First-principles data

Within LAK on r2SCAN geometries, an O atom (neighbours Ga at 1.82 Å (which has 3 O), Ga at 1.87 Å (4 O), In at 2.38 Å (5 O); 2.36 Å from the defect) at an O vacancy holding one H (charge +1; as H on metal; the missing O was bonded to 1 In and 2 Ga; nearest metals Ga at 1.9 Å, In at 2.1 Å, Ga at 2.4 Å, Zn at 2.8 Å and In at 3.6 Å) in a-InGaZnO (In:Ga:Zn = 1:2:1) (remark: such values missed their lab check; a learned potential made the glass) is found to have a nuclear quadrupole coupling constant C_Q of ¹⁷O of 6.35 MHz and an EFG asymmetry parameter η of 0.27.
Within r2SCAN+rVV10, the reaction H2O → OH* + H* (dissociative adsorption) on bare GaAs(110) surface (1.35 nm² cell) is found to have a H-As bond length of the newly formed bond in the product of 1.54 Å and an O-Ga bond length of the newly formed bond in the product of 1.79 Å.
An O interstitial in hexagonal N6Ta5 in P63/mcm (another low site, O next to 4 Ta and 6 N, 1.79 Å from the nearest ideal Ta site) was studied in RPBE on rescaled r2SCAN geometries (remark: not checked against measurements; the real crystal is probably full of vacancies, unlike this ideal one), where its energy relative to the most stable r2SCAN site (O with 3 Ta and 4 N neighbors) excluding zero-point energy equals 0.12 eV.
Within HSE06 on r2SCAN geometries, an O atom (bonded to 1 In and 2 Zn; 3.84 Å from the defect) at an O vacancy (charge +2; the missing O was bonded to 2 In and 1 Zn; nearest metals Zn at 2.1 Å, In at 2.4 Å, In at 2.8 Å, Zn at 3.1 Å and Zn at 3.1 Å) in amorphous In-Ga-Zn oxide (In:Ga:Zn = 2:1:3) (remark: such values missed their lab check; a learned potential made the glass; includes a lasting rearrangement of the glass) is found to have a nuclear quadrupole coupling constant C_Q of ¹⁷O of 4.40 MHz.
A substitutional Os impurity at the Si site in tetragonal Si2W in I4/mmm (rich limits set by the pure elements or spontaneous vacancies, ignoring other compounds) was studied in optB86b-vdW on r2SCAN geometries (remark: not checked against measurements; may not be converged with the cell's size), where its solution energy of Os under W-rich conditions, relative to bulk Os equals 3.09 eV and its solution energy of Os under Si-rich conditions, relative to bulk Os equals 3.55 eV.
Within RPBE on r2SCAN+rVV10 geometries, the short-circuited W(110)/Pca2_1-ZrO2(001)/W(110) heterostructure (8 cation planes thick, bcc W strained to fit the film, abrupt single-domain model, polarization counted from cubic fluorite, with 1/2 O removed and 1/2 F added for each outermost cation at its top interface, at the bottom electrode) (remark: the same calculation in r2SCAN+rVV10 missed its lab check; includes any change in the interface's bonding) is found to have a switching-induced shift of the electron injection barrier (P away from minus toward the electrode) of -0.33 eV.
Within HSE06, an O dangling bond (backed by one Si) with added F near the interface of SiO2 on the polar faces of 4H-SiC (3.3 Å into the amorphous SiO2 from interface 1, the Si face, (0001), of 4H-SiC against SiO2) (remark: one site in one model; the passivant doesn't stay bonded at the defect; the defect moves or rebonds away from this site; its depth differs with its charge; this method missed its lab check) is found to have an isotropic C-13 hyperfine parameter of the atom with the largest spin population, charge -1 of 90.3 MHz.
Within transition-state theory with Eckart tunneling on ωB97M-V//ωB97X-D3(BJ), the gas-phase reaction Rh(Me-amd)(CO)2 + N2H4 → Rh(Me-amd)(NH2)2(CO)2 (Me-amd: N,N'-dimethylacetamidinate) (remark: this method missed its lab check on rates; spin-contaminated; may be far slower at low pressure) is found to have a log10(k∞/cm³ molecule⁻¹ s⁻¹) at 100 °C of -45.2, a log10(k∞/cm³ molecule⁻¹ s⁻¹) at 200 °C of -38.9, a log10(k∞/cm³ molecule⁻¹ s⁻¹) at 300 °C of -34.6 and a log10(k∞/cm³ molecule⁻¹ s⁻¹) at 400 °C of -31.6.
the gas-phase reaction Al(iPr-amd)Cl2 → AlHCl2 + CH3CH(CH3)NC(CH3)NC(CH3)CH3 (iPr-amd: N,N'-diisopropylacetamidinate) was studied in PBE0-D3(BJ) (remark: the same calculation in ωB97M-V missed its lab check on main-group barriers; the saddle lies below the separated products; a bond opens before this saddle, over an unknown barrier), where its activation entropy of an individual reaction step at 298 K and 1 bar equals -14 J/(mol K).
Within HSE06 on r2SCAN geometries, a Zn atom (bonded to 4 O; 2.59 Å from the defect) at interstitial H (charge -1; as H on metal; nearest metals Zn at 1.6 Å, Zn at 1.7 Å, Zn at 2.0 Å, Zn at 2.6 Å and Zn at 3.4 Å) in amorphous In-Zn oxide (In:Zn = 1:3) (remark: such values missed their lab check; a learned potential made the glass; usually not the lowest form at this charge) is found to have an electric quadrupole interaction constant C_Q(⁶⁷Zn) of -21.0 MHz.
Within ωB97M-V/SMD//B3LYP-D4, the first intermediate in the aqueous cleavage of the Si-O bond of Si(NH2)2(OH)-OSiH3 (a cluster model of silicon oxynitride) by HF with H3PO4 (3 further explicit waters, etchant at 1 mol/L, its parts already together, associative path; at this point: adduct) is found to have a Wiberg bond index of the Si–O bond to the leaving group of 0.71, a central Si atomic charge (IAO) of 1.87 e, an IAO atomic charge on the departing O atom of -1.01 e and a Si-F Wiberg bond order (new bond) of 0.49.
Within LAK on r2SCAN geometries, an O atom (bonded to 3 Ga; 3.33 Å from the defect) at an O vacancy holding one H (charge +1; as H on metal; the missing O was bonded to 3 Ga; nearest metals Ga at 1.8 Å, Ga at 1.9 Å, Ga at 2.2 Å, Ga at 3.6 Å and Ga at 3.8 Å) in amorphous In-Ga oxide (In:Ga = 1:5) (remark: such values missed their lab check; a learned potential made the glass) is found to have a nuclear quadrupole coupling constant C_Q of ¹⁷O of 5.48 MHz.